FePt2Zn [P4/mmm] was studied in MACE-MPA-0 (machine-learned potential), where its lowest optical phonon at the zone centre (negative if imaginary) equals 70.45 cm⁻¹. Within PBEsol, orthorhombic ZrHf3O8 [Amm2] (+1% (001) biaxial strain) is found to have a lowest optical phonon at the zone centre (negative if imaginary) of 55.18 cm⁻¹, a mean electronic relative permittivity of 5.293 and a long-wavelength refractive index (mean over directions) of 2.301. Within PET-OMat-S (machine-learned potential), Ti4AlC2N3 [R3m] is found to have a lowest optical phonon at the zone centre (negative if imaginary) of 133.8 cm⁻¹. Within MACE-MPA-0 (machine-learned potential), tetragonal In8AuSc2 [P4/mmm] is found to have a lowest optical phonon at the zone centre (negative if imaginary) of 25.22 cm⁻¹. Within LDA, tetragonal MnFe2B2 [P4/mbm] is found to have a lowest optical phonon at the zone centre (negative if imaginary) of 97.95 cm⁻¹. Within SevenNet-0 (machine-learned potential), tetragonal In2Sr3O5Se [P4/mmm] is found to have a lowest optical phonon at the zone centre (negative if imaginary) of -90.20 cm⁻¹. Within SevenNet-l3i5 (machine-learned potential), tetragonal Re3P [I-4] is found to have a lowest optical phonon at the zone centre (negative if imaginary) of 16.04 cm⁻¹. orthorhombic Na3BrI2 [Imm2] was studied in PBEsol, where its lowest optical phonon at the zone centre (negative if imaginary) equals 27.42 cm⁻¹, its mean electronic relative permittivity equals 2.578 and its long-wavelength refractive index (mean over directions) equals 1.606. Within PET-OMat-S (machine-learned potential), rhombohedral Pt6Pd [R-3m] is found to have a lowest optical phonon at the zone centre (negative if imaginary) of 61.23 cm⁻¹. rhombohedral GaBPAs [R3m] (+1.2% (0001) biaxial strain) was studied in HSE06, where its lowest optical phonon at the zone centre (negative if imaginary) equals 107.4 cm⁻¹. Within HSE06+D3(BJ), C4H10F4GeS2 [P21/c] (at 4.5 GPa) is found to have a lowest optical phonon at the zone centre (negative if imaginary) of 14.11 cm⁻¹. Within rVV10, borazine (BNH2) (under 0.5 GPa pressure) is found to have a lowest optical phonon at the zone centre (negative if imaginary) of 53.45 cm⁻¹. Within MACE-MPA-0 (machine-learned potential), rhombohedral AgCS3 [R-3c] (remark: doubtful: it relaxed to a cell whose proportions differ from the given one's by over 8%) is found to have a lowest optical phonon at the zone centre (negative if imaginary) of 39.71 cm⁻¹. Within PET-OMat-S (machine-learned potential), Sc3Pt4Zn2 [C2/m] is found to have a lowest optical phonon at the zone centre (negative if imaginary) of 48.89 cm⁻¹. Within PET-OMat-S (machine-learned potential), rhombohedral CrTi3Zr2 [R-3m] is found to have a lowest optical phonon at the zone centre (negative if imaginary) of -36.08 cm⁻¹. Within PET-OMat-S (machine-learned potential), rhombohedral Al3Cu3Rh [R3m] is found to have a lowest optical phonon at the zone centre (negative if imaginary) of 53.92 cm⁻¹. Within LDA, cubic CoRhMnGe [F-43m] is found to have a lowest optical phonon at the zone centre (negative if imaginary) of 208.0 cm⁻¹. MnPt2Co3 [C2/m] was studied in MACE-MPA-0 (machine-learned potential), where its lowest optical phonon at the zone centre (negative if imaginary) equals 81.91 cm⁻¹. Within PBEsol, ZrMnRhGe [F-43m] is found to have a lowest optical phonon at the zone centre (negative if imaginary) of 181.8 cm⁻¹. rhombohedral AlYB2O6 [R-3] was studied in PBEsol, where its lowest optical phonon at the zone centre (negative if imaginary) equals 146.3 cm⁻¹. orthorhombic Mo6WTa5 [Immm] was studied in PBEsol, where its lowest optical phonon at the zone centre (negative if imaginary) equals 118.4 cm⁻¹. hexagonal SnCoZn2 [P63/mmc] was studied in SevenNet-l3i5 (machine-learned potential), where its lowest optical phonon at the zone centre (negative if imaginary) equals 33.40 cm⁻¹. Within LDA, MoNi3Cu4 [P-4m2] is found to have a lowest optical phonon at the zone centre (negative if imaginary) of 125.1 cm⁻¹. cubic Fe7MnTa4Hf4 [P-43m] was studied in PBEsol, where its lowest optical phonon at the zone centre (negative if imaginary) equals 83.43 cm⁻¹. Within PBEsol, monoclinic Bi2NaLiTe4 [P2/m] is found to have a lowest optical phonon at the zone centre (negative if imaginary) of 31.86 cm⁻¹. Within HSE06+D3(BJ), Al4Te2SeS [R3m] is found to have a lowest optical phonon at the zone centre (negative if imaginary) of 26.66 cm⁻¹. Within MACE-MPA-0 (machine-learned potential), monoclinic GaIn3As2Sb2 [Pm] is found to have a lowest optical phonon at the zone centre (negative if imaginary) of 35.16 cm⁻¹. Within SevenNet-l3i5 (machine-learned potential), monoclinic Ni4Fe3Nb2 [C2/m] is found to have a lowest optical phonon at the zone centre (negative if imaginary) of 75.35 cm⁻¹. Co4Pd3 [R-3m] was studied in SevenNet-l3i5 (machine-learned potential), where its lowest optical phonon at the zone centre (negative if imaginary) equals 47.83 cm⁻¹. Within PBEsol, trigonal Sr3Ga3Ge2TaO14 [P321] is found to have a lowest optical phonon at the zone centre (negative if imaginary) of 53.24 cm⁻¹, a mean electronic relative permittivity of 3.671, a long-wavelength refractive index (mean over directions) of 1.916 and a birefringence (extraordinary less ordinary index) of 0.075. cubic AlFeRuMn [F-43m] was studied in optPBE-vdW (remark: not the ground state), where its lowest optical phonon at the zone centre (negative if imaginary) equals 232.3 cm⁻¹. rhombohedral PbSnAs2 [R3m] was studied in rVV10, where its lowest optical phonon at the zone centre (negative if imaginary) equals 42.52 cm⁻¹.